* CaRhIn (Pnma): r²SCAN mass per unit volume 6.54 g/cm³, cohesive energy 3.92 eV atom⁻¹, DOS at the Fermi level 0.51 per eV per atom
* rhombohedral Pd5HgIn4 (R-3m, No. 166): r2SCAN, from the optical spectrum plasma frequency ωp of the free electrons 7.47 eV
* triclinic Ni2P3S (P-1, No. 2), temperature: 300: PET-MAD, anharmonic (SCPH), static frequency at 300 K, on a structure that the potential relaxed and DFT didn't static frequency of the lowest Γ-point optical phonon at room temperature from SCPH with a machine-learned potential 72 cm^-1
* hexagonal Zr6TcSb2 (P-62m, No. 189): r²SCAN volume per atom 21.8 Å³/atom
* rhombohedral lead metagermanate (R-3, No. 148): r²SCAN enthalpy of formation -1.65 eV atom⁻¹
* hexagonal zirconium dibromide (P6_3/mmc, No. 194): derived from perturbation theory for the dielectric response (r2SCAN) highest principal index of refraction 3.50, maximum principal value of the zirconium Born effective charge tensor 1.02 e
* monoclinic Zn3PI3 (Pm, No. 6): HSE06 with spin-orbit coupling Rashba parameter at the valence band maximum (HSE06) 0.36 eV Å, overall weight of one spin axis in the CB-edge spin texture with the HSE06 hybrid functional 50 %, difference between the minimum direct gap and the fundamental gap (HSE06+SOC) 0.00 eV, HSE06-calculated overall uniaxial share of spin polarisation at the valence band edge 100 %, valley splitting energy at the top of the valence band with the HSE06 hybrid functional 0.000 meV
* rhombohedral CaPrCo2O6 (R32, No. 155): r²SCAN (remark: 4f levels left out) calculated minimum vertical gap between the valence and conduction bands 0.36 eV
* hexagonal Rh6In2Sn3B2 (P-62m, No. 189): r²SCAN spin polarization of the current (negative for minority spin) 0.0 %, lowest plasma frequency ωp along any direction 3.33 eV, largest principal value of the plasma frequency tensor 4.05 eV, ρλ 21.1 10⁻¹⁶ Ω m², resistivity × electron MFP, best axis 16.2 10⁻¹⁶ Ω m², worst-axis ρλ product 24.9 10⁻¹⁶ Ω m²
* monoclinic LiMnBr4 (P2_1/c, No. 14): r2SCAN+U enthalpy of formation -1.13 eV atom⁻¹
* TlMoO2F3 (P21): r²SCAN enthalpy of formation -2.34 eV atom⁻¹
* ThRuSn (Pnma): r²SCAN spin polarization of the current (negative for minority spin) 0.0 %, lowest plasma frequency ωp along any direction 1.48 eV, largest principal value of the plasma frequency tensor 2.21 eV, ρλ 45.7 10⁻¹⁶ Ω m², resistivity × electron MFP, best axis 30.1 10⁻¹⁶ Ω m², worst-axis ρλ product 61.8 10⁻¹⁶ Ω m²